Simulation summary

Compound, Symmetry, Theory, Mean atomic volume [Å^3/atom]
InHg2CsSe4, I222, AM05, 35.4
Pt4Sc4MgLi3, P-1, DFT (PBEsol), 17.0